First-principles data

Formula	Symmetry	Theory	Computed bandgap [eV]	measured
YMn₄Au₃	No. 123	DFT-r2SCAN	0.00	-
marcasite-type MnSb₂	No. 58	DFT-HSE06	0.00	-
V₂N	No. 58	DFT-r2SCAN	0.00	-
HgBrF	No. 129	DFT-HSE06	1.55	-
ZrAl3C3	P-6m2	DFT-r2SCAN	0.00	-
VCrP	No. 189	DFT-r2SCAN	0.00	-
TiRu3Sn2	P-3m1	DFT-r2SCAN	0.17	-
Cu₂S	No. 96	DFT-HSE06	1.78	Cu2S (P21/c): band gap 1.2 eV (p-type)